First-principles data

In₃NPAs in P3m1, under biaxial strain of +4.5% in the (0001) plane by DFT (PBE) -> theoretical E_gap 0.00 eV
19H-SiC by DFT (PBEsol) -> theoretical E_gap 1.85 eV; vs measured: SiC (phase not stated): band gap 3.0 eV (300 K, hexagonal polytype, c = 15.117 A)